With r2SCAN+rVV10, we obtain for Nb on the W site (Nb_W) (site 2 of 2) in Mo1 Se8 V1 W2 (space group Pmm2) (1 out of 4) a unit-cell edge length a of 3.328 Å, a cell parameter along the b axis of 12.84 Å, a lattice parameter c of 5.777 Å, a ⟨d⟩ from the doped site to its 6 NNs of 2.567 Å and a per-atom volume change ΔV/V0 of 0.641 %.

With r2SCAN meta-GGA, we obtain for Be1 Cd3 Te4 (space group I-42m) a unit-cell edge length a of 6.335 Å and a lattice parameter c of 12.58 Å.

With r2SCAN meta-GGA, we obtain for Al on the Ga site (AlGa) (site 1 of 2) in Ga1 In1 N3 Sc1 (space group C2/m) (1 out of 4) a unit-cell edge length a of 16.37 Å, a cell parameter along the b axis of 3.168 Å, a lattice parameter c of 5.408 Å, a ⟨d⟩ from the doped site to its 6 NNs of 2.133 Å and a per-atom volume change ΔV/V0 of -0.813 %.

With r2SCAN+rVV10, we obtain for vanadium on the Mo site (site 1 of 3) in Mo3 S7 Sn1 Te1 (space group P3m1) (1 out of 9) a unit-cell edge length a of 3.327 Å, a lattice parameter c of 24.83 Å, a ⟨d⟩ from the doped site to its 6 NNs of 2.390 Å and a per-atom volume change ΔV/V0 of -0.755 %.

Calculations on Au2 Pt3 (space group R-3m) with r2SCAN meta-GGA yield a unit-cell edge length a of 2.815 Å, a lattice parameter c of 35.29 Å, a calculated density of 20.14 g/cm^3, a mean NN distance of 2.810 Å and a min. internuclear distance of 2.803 Å.

Calculations on Al3 As3 In2 P2 (space group Imm2) with r2SCAN meta-GGA yield a unit-cell edge length a of 4.064 Å, a cell parameter along the b axis of 4.075 Å and a lattice parameter c of 28.88 Å.

Calculations on P on the N site (PN) (site 2 of 2) in N6 Sc1 Y5 (space group C2/m) (1 out of 24) with r2SCAN meta-GGA yield a unit-cell edge length a of 5.968 Å, a cell parameter along the b axis of 10.34 Å, a lattice parameter c of 5.968 Å, a ⟨d⟩ from the doped site to its 6 NNs of 2.593 Å and a per-atom volume change ΔV/V0 of 2.322 %.

Calculations on Pt on the Au site (PtAu) in Au1 Sr2 Zn5 (space group P2_1/m) (1 out of 4) with r2SCAN meta-GGA yield a unit-cell edge length a of 4.482 Å, a cell parameter along the b axis of 9.126 Å, a lattice parameter c of 8.657 Å, a ⟨d⟩ from the doped site to its 3 NNs of 2.620 Å and a per-atom volume change ΔV/V0 of -0.624 %.

With r2SCAN meta-GGA, we obtain for Hf2 Si2 Ta1 (space group P4/mbm) a unit-cell edge length a of 6.802 Å, a lattice parameter c of 3.694 Å, a calculated density of 11.54 g/cm^3, a mean NN distance of 2.569 Å and a min. internuclear distance of 2.415 Å.

With r2SCAN meta-GGA, we obtain for Ag on the Zn site (AgZn) (11-fold site) in La1 Pt4 Zn6 (space group P-6m2) (1 out of 18) a unit-cell edge length a of 7.273 Å, a lattice parameter c of 4.094 Å, a ⟨d⟩ from the doped site to its 11 NNs of 2.839 Å and a per-atom volume change ΔV/V0 of 0.703 %.

With r2SCAN meta-GGA, we obtain for C8 Nb3 Ta5 (space group R-3m) a unit-cell edge length a of 3.160 Å and a lattice parameter c of 61.96 Å.

With r2SCAN meta-GGA, we obtain for Fe1 Ga1 Mn6 N2 (space group Fm-3m) a unit-cell edge length a of 7.865 Å.

With r2SCAN meta-GGA, we obtain for Bi1 Ga1 Sn2 (space group I-42d) a unit-cell edge length a of 6.454 Å, a lattice parameter c of 12.99 Å, a calculated density of 6.335 g/cm^3, a mean NN distance of 2.734 Å and a Bi–neighbour distance averaged over the 4 closest atoms of 2.958 Å.

With DFT (PBEsol), we obtain for Ir1 Ni1 Y2 (space group P2_1/m) a unit-cell edge length a of 5.545 Å, a cell parameter along the b axis of 4.060 Å, a lattice parameter c of 7.642 Å, a calculated density of 8.819 g/cm^3, a mean NN distance of 2.703 Å and an angle β between the conventional lattice vectors a and c of 110.2 deg.

With r2SCAN meta-GGA, we obtain for Pt4 Rh1 (space group R-3m) a unit-cell edge length a of 2.768 Å and a lattice parameter c of 33.90 Å.

Calculations on C on the As site (CAs) (7-fold site) in As4 Ni2 Pd2 Ti1 Zr2 (space group P1) (1 out of 12) with r2SCAN meta-GGA yield a unit-cell edge length a of 3.798 Å, a cell parameter along the b axis of 6.477 Å, a lattice parameter c of 7.313 Å and a per-atom volume change ΔV/V0 of -1.502 %.

Calculations on Se1 Ti1 (space group P-6m2) with r2SCAN meta-GGA yield a unit-cell edge length a of 3.418 Å, a lattice parameter c of 3.380 Å, a calculated density of 6.159 g/cm^3, a mean NN distance of 2.598 Å and a min. internuclear distance of 2.598 Å.

Calculations on Al on the Pt site (AlPt) (site 3 of 3) in Cu1 La4 Pt3 (space group Pmm2) (1 out of 12) with r2SCAN meta-GGA yield a unit-cell edge length a of 3.995 Å, a cell parameter along the b axis of 4.553 Å, a lattice parameter c of 11.27 Å, a ⟨d⟩ from the doped site to its 9 NNs of 3.108 Å and a per-atom volume change ΔV/V0 of 1.116 %.

With DFT (PBEsol), we obtain for Pt3Cu4Al (space group R3m) a unit-cell edge length a of 2.711 Å and a lattice parameter c of 50.26 Å.

Calculations on In substituting for Hf in tetragonal SrHfO3 (space group I4/mcm) (1 in 6) with r2SCAN meta-GGA yield a unit-cell edge length a of 5.749 Å, a lattice parameter c of 8.331 Å, a ⟨d⟩ from the doped site to its 6 NNs of 2.142 Å and a per-atom volume change ΔV/V0 of 0.658 %.

Calculations on Br on the Te site (BrTe) (site 2 of 2) in Nb1 Se3 Te1 W1 (space group P3m1) (1 out of 6) with r2SCAN+rVV10 yield a unit-cell edge length a of 3.426 Å, a lattice parameter c of 26.32 Å, a ⟨d⟩ from the doped site to its 3 NNs of 2.641 Å and a per-atom volume change ΔV/V0 of -1.614 %.

When Cl1 O1 Pu1 (P4/nmm) is measured, a = 4.012 Å (PbFCl type) and the density is 8.81 g/cm³ (tetragonal, 293 K). With DFT (PBEsol), we obtain for Cl1 O1 Pu1 (space group P4/nmm) a unit-cell edge length a of 3.926 Å, a lattice parameter c of 6.685 Å, a calculated density of 9.525 g/cm^3, a mean NN distance of 2.537 Å and a min. internuclear distance of 2.288 Å.

Calculations on Al4 Mg1 Pd5 (space group P4/mmm) with r2SCAN meta-GGA yield a unit-cell edge length a of 3.049 Å, a lattice parameter c of 15.65 Å, a calculated density of 7.585 g/cm^3, a mean NN distance of 2.632 Å and a min. internuclear distance of 2.587 Å.

With r2SCAN meta-GGA, we obtain for La6YAl (space group P4/mmm) a unit-cell edge length a of 5.069 Å and a lattice parameter c of 10.48 Å.